Simulation summary

| Formula | Space group | System | Theory | Remark | Result |
|---|---|---|---|---|---|
| bond-breaking step that turns adsorbed SiCl3CH3 into adsorbed SiCl2CH3 plus chlorine adatom on Co/Si-terminated CoSi(100) | - | - | harmonic transition-state theory on r²SCAN+rVV10//rev-vdW-DF2 | the same calculation in rev-vdW-DF2 missed its lab check on barriers; an adsorbed state has a lower form, perhaps behind a barrier; DFT didn't follow the whole path; the slab's lower magnetic state isn't used | log10(k1/s⁻¹), forward step, T = 200 °C 8.9; log10(k1/s⁻¹), forward step, T = 300 °C 9.5; log10(k1/s⁻¹), forward step, T = 400 °C 10.0 |
| NH2⁻ + ReO fragmentation channel in DEA to gaseous ReO(NH2) | - | - | CCSD(T)//ωB97X-D3(BJ) | not checked against measurements; some of this molecule's thresholds have a large triples correction; a ground state's spin is unsure; lacks the spin-orbit correction | thermochemical threshold at 0 K 3.39 eV |
| Ag2Ba | P6/mmm, no. 191 | - | RPBE + Boltzmann transport with electron-phonon scattering | the same calculation in r2SCAN missed its lab check on Hall coefficients for a constant mean free path | ordinary Hall coefficient R0 at 295 K in a weak field parallel to a (negative for electron-like carriers) -6.60 ×10⁻¹⁰ m³/C; ordinary part of the weak-field Hall coefficient at 295 K for H//c (RH < 0 if electron-like) -7.74 ×10⁻¹⁰ m³/C; ordinary Hall effect (OHE) coefficient averaged over orientations at 295 K (weak field, negative for electrons) -6.98 ×10⁻¹⁰ m³/C; lattice-scattering-limited Hall mobility at 295 K based on averages over directions 47 cm²/Vs |
| gas-phase fragmentation of the IrCl(CO)2⁻ anion to Ir(CO)2⁻ and atomic chlorine | - | - | ωB97M-V//ωB97X-D3(BJ) | not checked against measurements; unsure, as CCSD(T) disagrees | ΔE_diss(0 K) 4.18 eV |
| tetragonal (P4mm) PbTiO3(001) sandwiched between SrO-terminated SrVO3(001) electrodes under short-circuit conditions | - | 17 cation planes thick, ending in TiO2, cubic perovskite SrVO3 strained to fit the film, abrupt single-domain model, at the interface that the polarization points toward | r²SCAN+rVV10 | not checked against measurements | Ti(film)–O(electrode) contacts per unit interface area 6.6 per nm²; smallest interatomic separation between film-side Ti and electrode-side O 1.84 Å; ⟨d⟩ of Ti(film)–O(electrode) contacts 1.84 Å; O(film)–Sr(electrode) contacts per unit interface area 26.6 per nm²; smallest interatomic separation between film-side O and electrode-side Sr 2.86 Å; ⟨d⟩ of O(film)–Sr(electrode) contacts 2.86 Å |
| cyclo[CCH2CH2CHCHCH2CH2CH]* on Rh(211) | - | - | rev-vdW-DF2 | - | nearest surface Rh distance from adsorbate C 1.97 Å; nearest surface Rh distance from adsorbate H 1.91 Å; longest C–C bond in the adsorbed species 1.54 Å; longest C–H bond in the adsorbed species 1.15 Å |
| Ni monomer at an A step (square microfacet) on Co(0001) | - | - | transition-state theory on r²SCAN+rVV10 with RPBE's prefactor | this method missed its lab check on barriers | interlayer mass-transport rate per path, hopping mechanism, downward, at 25 °C 4.0 s⁻¹; interlayer mass-transport rate per path, hopping mechanism, downward, at 100 °C 960 s⁻¹; interlayer mass-transport rate per path, hopping mechanism, downward, at 250 °C 500000 s⁻¹; interlayer mass-transport rate per path, hopping mechanism, downward, at 400 °C 1.6e+07 s⁻¹ |
| Ta in place of one Si atom 1.5 Å below the Si-terminated IrSi(011) surface | - | axes b < a < c | rev-vdW-DF2 | a whole plane shifted sideways, so it may depend on the slab's size | signed vertical distance of Ta above the clean slab's top atoms -1.63 Å; off-center displacement of Ta 0.49 Å; r(Ta–nearest Ir) 2.51 Å; r(Ta–nearest Si) 2.76 Å; Bader charge on Ta 1.50 e; largest shift in a host atom's position 0.55 Å |
| Ga2LiPt | Fm-3m, no. 225 | (001) single crystal, in-plane transport perpendicular to [110], fully diffuse surface scattering (p = 0) | r²SCAN + a Boltzmann size-effect model | not checked against measurements; its bulk resistivity comes from a calculation that missed its lab check | square-wire resistivity at 295 K and 5 nm linewidth 33.9 μΩ-cm; square-wire resistivity at 295 K and 10 nm linewidth 21.7 μΩ-cm; square-wire resistivity at 295 K and 20 nm linewidth 15.8 μΩ-cm |
| bare C54 TiSi2(001) surface | - | inhibitor layer of aniline (bound by aniline → C6H6N* + H*), lateral cell area: 1.57 nm² | RPBE//r²SCAN+rVV10 | r2SCAN+rVV10 missed its lab check on layers' densities and losses; the full layer is bonded otherwise than a lone molecule; the slab has a lower form | reaction energy per newly adsorbed molecule as the surface density rises from 3.8 to 4.5 molecules/nm² 1.05 eV; reaction energy per newly adsorbed molecule as the surface density rises from 4.5 to 5.1 molecules/nm² 1.96 eV |
| (CH3)3CN* → CH3C(CH2)(CH3)N* + H* on Mo(111) | - | - | optB88-vdW//rev-vdW-DF2 | not checked against measurements | reaction energy at infinite separation of the adsorbed species -0.11 eV |
| wurtzite AlN co-doped with B (12.5% of cation sites) and Gd (12.5% of cation sites) | - | stress-free, Al36B6Gd6N48 SQS supercell, one configuration | r²SCAN+rVV10 | - | mean Born effective charge of Al, ⊥ c 2.60 e; Z*33(Al), mean, with axis 3 along c 2.73 e; mean Born effective charge of Gd, ⊥ c 3.34 e; Z*33(Gd), mean, with axis 3 along c 3.39 e; mean Born effective charge of B, ⊥ c 2.23 e; Z*33(B), mean, with axis 3 along c 2.43 e |
| the gas-phase reaction InH2(vinyl) → InH + C2H4 | - | - | transition-state theory on ωB97M-V//PBE0-D3(BJ) | not checked against measurements | log10[k∞(200 °C)/s⁻¹] -12.5; log10[k∞(300 °C)/s⁻¹] -8.0; log10[k∞(400 °C)/s⁻¹] -4.8 |
| wz-Al0.75Sc0.25N with a cation-site Ga concentration of 8.33% | - | (0001) film, εxx = εyy = +2%, single SQS cell (Al32Sc12Ga4N48) | r²SCAN+rVV10 | - | effective coordination number of N 3.8; mean bond length of nitrogen atoms 1.951 Å |
| the gas-phase reaction SnI → Sn + I | - | - | a collision-limit estimate on ωB97M(2)//PBE0-D3(BJ) | not checked against measurements; spin-orbit coupling is treated only roughly | log10 of the upper limit to the high-pressure-limit rate constant (s⁻¹) at 200 °C -14.0; log10 of the upper limit to the high-pressure-limit rate constant (s⁻¹) at 300 °C -9.2; log10 of the upper limit to the high-pressure-limit rate constant (s⁻¹) at 400 °C -5.8 |
| Te + S dissociation channel of the isolated TeS molecule | - | - | B2GP-PLYP-D3(BJ)//ωB97X-D3(BJ) | not checked against measurements | bond dissociation energy at 0 K 3.22 eV |
| Cu(111) (clean surface) | - | O atom (bonded to C, and to Cu of the surface) of intact adsorbed acetone, coverage 1.14 × 10¹⁴ cm⁻² | r²SCAN ΔSCF on r²SCAN+rVV10 geometries | not checked against measurements | core-level O 1s binding-energy shift (relative to O bonded to C in gaseous acetone, after adding the adsorbate-free surface's work function) -1.07 eV; initial-state part of the O 1s shift (relative to O bonded to C in gaseous acetone, after adding the adsorbate-free surface's work function) 2.35 eV; final-state (screening) part of the O 1s shift (relative to O bonded to C in gaseous acetone, after adding the adsorbate-free surface's work function) -3.42 eV |
| a free-standing (-201) film of 8 cation layers cut from β (C2/m) Ga2O3 | - | indexed on a 12.2 × 3.0 × 5.8 Å cell, bare | r²SCAN on r²SCAN+rVV10 geometries | not checked against measurements | surface energy (mean of both faces) 1.08 J m⁻²; energy relative to the bulk β (C2/m) phase 189.8 meV per cation; magnitude of the vacuum-level offset between the two faces 0.00 eV |
| Si | Fd-3m, no. 227 | cleavage fracture on (110) planes, split where the atomic layer spacing is 1.92 Å | DFT (r2SCAN) | - | unrelaxed E_sep (opening δ = 1.05 Å) 2.147 J m⁻²; unrelaxed E_sep (opening δ = 1.4 Å) 2.893 J m⁻²; unrelaxed E_sep (opening δ = 1.9 Å) 3.520 J m⁻²; unrelaxed E_sep (opening δ = 2.6 Å) 3.798 J m⁻²; unrelaxed E_sep (opening δ = 3.6 Å) 3.878 J m⁻²; unrelaxed cleavage energy at full separation 3.899 J m⁻² |
| SiFI⁺ formation from gas-phase SiFI2 (e⁻ + SiFI2 → SiFI⁺ + I + 2e⁻) | - | - | PBE0-D3(BJ)//ωB97X-D3(BJ) | not checked against measurements | thermochemical threshold at 0 K 10.94 eV |
| rearranged form of amorphous InGaZnO4 with OH | - | recoil ejection of Ga(OH) from the surface, 1.16 nm² cell, 0 K, one simulation of a 16.61 eV kick along the outward normal to the whole Ga(OH) unit, which is anchored by 3 Ga-O bonds and whose Ga sits 2.48 Å below the top atom | r²SCAN molecular dynamics | may be off, as the trajectory didn't conserve energy well; a learned potential made the glass | greatest atomic displacement in the substrate at the instant the recoiling GaO(OH) escapes 2.11 Å |
| CH3C(O)O* → CH3CO* + O* on Ir(211) | - | - | optB88-vdW//rev-vdW-DF2 | the same calculation in rev-vdW-DF2 missed its lab check | barrier height from the adsorbed reactant to the transition state 1.29 eV |
| zinc-blende SiGe | F-43m | Li migration by the interstitial mechanism, an ordered alloy, path: the lowest for long-range travel, charge +1 | hybrid DFT (HSE06) | not checked against measurements | Em 0.56 eV |
| Si44N62H26 supercell representing amorphous SiN:H with 20 at% H | - | reaction Si-N + HF → Si-F + H-N of one molecule with one Si-N bond, lowest value found among bonds of this type | r²SCAN+rVV10 | this method missed its lab check on reaction energies; the glass is a bond-switching model | ΔE_rxn (vs. free molecule + empty glass, negative = favourable) -1.98 eV |
| one adsorbed Ti atom on an Al(111) substrate | - | without surface reaction | r²SCAN+rVV10 | this method missed its lab check | energy gain on adsorption of an isolated atom, E(slab) + E(free atom) − E(adatom/slab) 2.95 eV |
| interstitially incorporated O2 molecule in amorphous gallium-zinc oxide (Ga:Zn molar ratio of 1:5) | - | EF at CBM, vs. O2(g), site bordering a void, molecular O2 with S = 1 for q = 0, one O without metal bonds, the other with O–Zn bond length 2.47 Å | HISS | a learned potential made the glass; not checked against measurements, and a related check on crystals missed; without dispersion; one site in one model | charged-state formation energy (q = 0) 1.18 eV; charged-state formation energy (q = -1) -0.25 eV |
| In-Ga-O in the amorphous phase (In:Ga at. ratio 1:2) | - | In atom (neighbours O at 2.09, 2.12, 2.19, 2.20, 2.33 and 2.38 Å; nearest metal Ga at 3.26 Å; 6.25 Å from the defect) at an O vacancy holding one H (charge 0; as H on metal; the missing O was bonded to 1 In and 2 Ga; nearest metals Ga at 1.6 Å, Ga at 1.7 Å, In at 2.9 Å, Ga at 3.1 Å and Ga at 3.2 Å) | LAK on r²SCAN geometries | not checked against measurements; a learned potential made the glass; the isotropic part lacks core polarization; this form is never the stable one in HSE06 | isotropic part of the ¹¹⁵In hyperfine tensor 51.5 MHz; principal ¹¹⁵In hyperfine coupling constant of least magnitude 49.1 MHz; intermediate-magnitude principal value of the ¹¹⁵In hyperfine tensor 49.4 MHz; ¹¹⁵In HFCC (largest-magnitude principal component) 56.2 MHz |
| amorphous phase of In-Ga-Zn-O with 1:1:2 cation stoichiometry | - | Zn atom (neighbours O at 1.89, 1.92 and 1.94 Å; H at 1.75 Å; nearest metal Ga at 2.92 Å; 1.75 Å from the defect) at an O vacancy holding one H (charge +1; as H on metal; the missing O was bonded to 2 In and 2 Zn; nearest metals Zn at 1.9 Å, In at 2.1 Å, In at 2.5 Å, Zn at 3.0 Å and Ga at 3.4 Å) | LAK on r²SCAN geometries | such values missed their lab check; a learned potential made the glass | ⁶⁷Zn C_Q 19.5 MHz; asymmetry ηQ of the quadrupole coupling tensor 0.50 |
| amorphous phase of In-Ga-Zn-O with 5:1:3 cation stoichiometry | - | O atom (bonded to 1 In, 1 Ga and 2 Zn; 3.94 Å from the defect) at interstitial H (charge +1; as a hydroxyl; nearest metals Zn at 2.3 Å, In at 2.6 Å, In at 2.7 Å, In at 2.8 Å and In at 2.9 Å) | DFT (r2SCAN) | such values missed their lab check; a learned potential made the glass; the sign means little, as η is near 1 | ¹⁷O quadrupolar coupling constant C_Q -2.11 MHz; asymmetry ηQ of the quadrupole coupling tensor 0.96 |
| O vacancy near the interface of amorphous Al2O3 on cubic bixbyite In2O3(001) | - | 7.3 Å into the bixbyite In2O3 from interface 1, total charge +1, reaction: H in the O vacancy → the vacancy + H on a nearby anion | DFT (r2SCAN) | one path at one site in one model; only H's modes are counted; not checked against measurements | ΔE_ZPE‡ (forward, H) -0.040 eV; forward-barrier shift from zero-point motion with deuterium -0.028 eV; ΔE_ZPE,rev (H) -0.190 eV; zero-point correction to the reverse barrier with deuterium -0.134 eV; zero-point energy contribution to ΔE of reaction, with hydrogen 0.150 eV; reaction ZPE change, products minus reactants, with D 0.106 eV |
| HfO4Si | I41/amd, no. 141 | interstitial hydrogen neighboring substitutional phosphorus on the silicon site, lowest-energy configuration for each charge state | DD-r²SCAN | not checked against measurements | relaxation volume ΔV_rel of the -2 charge state, Fermi energy at the valence band edge 6.9 Å3; charge-state -2 relaxation volume, Fermi level pinned to the conduction band edge -0.9 Å3; dΔE_f/dε for (001) in-plane biaxial strain (positive in tension), q = -2, εF = 0 at the VBM 3 meV/%; dE_f/dε for uniaxial stress ∥ [100] (ε > 0 in tension, q = -2, EF = E_VBM, min. over orientations) -9 meV/%; max ∂E_form/∂ε for [100] uniaxial stress, tension positive, maximum taken over orientations, charge state q = -2, εF = VBM 11 meV/% |
| dissociation of adsorbed MoO2Cl into MoO2* and Cl* on Si-terminated Mo5Si3(110) | - | - | harmonic transition-state theory on rev-vdW-DF2 | this method missed its lab check on barriers; the saddle is mainly another motion than the bond's breaking | log10(k1/s⁻¹), forward step, T = 200 °C 6.0; log10(k1/s⁻¹), forward step, T = 300 °C 7.3; log10(k1/s⁻¹), forward step, T = 400 °C 8.2; lg(k_rev/s⁻¹) at 300 °C, site-normalised, unit coverages 6.2 |